First-principles data

## TaRu3 in P63/mmc, (0001) surface, 6.5 Å film
r2SCAN results
density of states within about 0.2 eV of the Fermi level: 1.096 states/eV per atom

## tetragonal Sr2MgIn3Al4 in P-4m2, Ga_Al (site 1 of 3), 1 out of 16
HSE06 results
density of states within about 0.4 eV of the Fermi level: 0.223 states/eV per atom

## BeTl2SiTe4 in I-42m, (100) surface, 8.3 Å film
HSE06 results
mean distance to the nearest neighbour: 2.694 Å
distance between the film's outermost nuclei: 6.942 Å
shortest distance between two atoms: 2.465 Å

## MgZrSb, (001) film, about 7 Å thick (on the ordered crystal's own axes), with Lu for the outermost Mg
HSE06 results
density of states within about 0.2 eV of the Fermi level: 0.629 states/eV per atom

## Ti3Co2Ga3 in P31m, neutral Co vacancy, 24-atom cell, from the pure elements
r2SCAN results
defect formation energy: 1.0 eV

## rhombohedral YScCSe in R3m, (11-20) slab, 8.9 Å slab
EV93 results
electron affinity: 2.8 eV

## monoclinic CuC4N2H4Cl2 in C2/m, two-dimensional crystal, 2-layer
HISS results
ionization potential: 7.4 eV

## tetragonal MoPd4 in I4/m
HSE06 results
density of states within about 0.4 eV of the Fermi level: 0.576 states/eV per atom

## trigonal Y6CoSn2 in P31m, Y_Sn⁰, 27-atom simulation cell, with respect to the elemental phases
HSE06 results
remark: doubtful: it includes the strain energy of another functional's geometry
defect formation energy: 2.1 eV

## monoclinic In2GaSe3 in C2/m, Cd_In (next to 1 In and 3 Se), 1 out of 12
TM results
remark: doubtful: it includes the strain energy of another functional's geometry
substitution energy: 1.0 eV

## orthorhombic Cs2Sb in Pnma, (010) slab, 9.5 Å slab
HISS results
remark: doubtful
ionization potential: 1.4 eV

## tetragonal SrCaTi2O6 in I-42m
HSEsol results
calculated widest gap near the Fermi level: 3.554 eV
calculated gap between filled and empty levels: 3.554 eV

## monoclinic TaV4S8 in C2/m
r2SCAN results
remark: doubtful: the cell and its end members may not have kept one structure
energy of mixing from V5S8 and Ta5S8 in the C2/m structure: 28.15 meV/atom

## trigonal Nb2W4Mo3 in P-3m1, (10-10) slab, 7.8 Å slab
WC results
remark: doubtful: it includes the strain energy of another functional's geometry
surface energy: 3.4 J/m²

## monoclinic ordered Sb2S0.5Te2.5 in Cm
PBEsol results
remark: doubtful: the gap is so narrow that the bands may be crossed or inverted
calculated band gap: 0.1 eV

## monoclinic Rb2Li2PbO4 in C2/m, (010) slab, 6.9 Å slab
r2SCAN results
electron affinity: 3.0 eV

## rhombohedral KBiSeTe in R3m, (11-20) slab, 6.6 Å slab
HISS+SOC results
electron affinity: 3.7 eV

## Ca2Mg4Zn, thin film exposing the (0001) face, thickness: approx. 15 Å, indexing: ordered cell, substitution: Cd for outermost Mg
LDA results
density of states within about 0.2 eV of the Fermi level: 0.667 states/eV per atom

## orthorhombic V4Pd in Fmmm, (100) slab, 10.7 Å slab
r2SCAN results
work function: 3.9 eV

## trigonal HfTi2SiC4 in P3m1, (11-20) slab, 5.0 Å slab
HISS results
remark: doubtful: it includes the strain energy of another functional's geometry
surface energy: 2.1 J/m²

## monoclinic NbTi3O8 in Cm, V_O⁰ (site 6 of 8), 36-atom simulation cell, with respect to the elemental phases
r2SCAN results
defect formation energy: 5.7 eV

## monoclinic TaPtS2Se2 in Cm
rVV10 results
density of states within about 0.2 eV of the Fermi level: 0.591 states/eV per atom
shear modulus (Hill average): 22.02 GPa
Young's modulus (Hill average): 56.71 GPa
Poisson's ratio (Hill average): 0.287

## trigonal NbW3Se6Te2 in P3m1
HSE06 results
density of states within about 0.4 eV of the Fermi level: 0.195 states/eV per atom

## tetragonal Ti2V2GeSi in P4mm, W_V, 1 out of 8
rev-vdW-DF2 results
remark: doubtful: it includes the strain energy of another functional's geometry
substitution energy: 0.6 eV

## monoclinic BaMg2Sb2 in C2/c, As_Sb, 1 out of 16
LDA results
remark: doubtful: it includes the strain energy of another functional's geometry
substitution energy: -0.4 eV

## cubic TiMnFeAl in F-43m, (110) slab, 8.2 Å slab
PBEsol results
remark: doubtful
mean distance to the nearest neighbour: 2.428 Å
distance between the film's outermost nuclei: 6.454 Å
shortest distance between two atoms: 2.369 Å

## kesterite BeCu2SnSe4, Ga_Sn, 1 out of 4
SG4 results
substitution energy: -0.4 eV

## trigonal Y3ZnAg2 in P-3m1
SCAN results
remark: doubtful: it includes the strain energy of another functional's geometry
energy of mixing from YAg and YZn in the Pm-3m structure: -4.457 meV/atom

## orthorhombic ScLiHfSe4 in Imma
r2SCAN results
energy of formation: -1.7 eV per atom

## tetragonal ScHfAg4 in P4/mmm
r²SCAN+SOC results
density of states within about 0.2 eV of the Fermi level: 0.434 states/eV per atom

## rhombohedral Y2ScAlO6 in R-3, Ca_Sc, 1 out of 4
PBEsol results
substitution energy: 4.7 eV

## cubic Y3Fe4Ga4 in I-43m, (001) slab, 3.6 Å slab
HSE06 results
net moment: 0.8 μB per atom